At the PBEsol+D3 level, monoclinic KSbBr4 (C2/m) shows a lowest zone-center optical phonon frequency (negative if imaginary) of 34.32 cm^-1.

According to MACE-MPA-0 (machine-learned potential), orthorhombic zirconium magnesium nitride Zr2MgN (Cmcm) has a lowest zone-center optical phonon frequency (negative if imaginary) of 52.54 cm^-1.

According to PBEsol, VZnCd2Pb3 (C2/m) (remark: not the ground state) has a lowest zone-center optical phonon frequency (negative if imaginary) of -34.06 cm^-1.

At the PBEsol level, orthorhombic lutetium aluminum carbide LuAlC (Cmcm) shows a lowest zone-center optical phonon frequency (negative if imaginary) of 124.6 cm^-1.

According to PET-OMat-S (machine-learned potential), TlSiP (R3m) has a lowest zone-center optical phonon frequency (negative if imaginary) of 30.01 cm^-1.

According to MACE-MPA-0 (machine-learned potential), monoclinic Ta-W compound TaW6 (C2/m) has a lowest zone-center optical phonon frequency (negative if imaginary) of 96.56 cm^-1.

According to PET-OMat-S (machine-learned potential), Zn2HgSe2Te (Cm) has a lowest zone-center optical phonon frequency (negative if imaginary) of 31.54 cm^-1.

At the r²SCAN level, tetragonal yttrium scandium antimonide YScSb (I4/mmm) shows a lowest zone-center optical phonon frequency (negative if imaginary) of 84.48 cm^-1.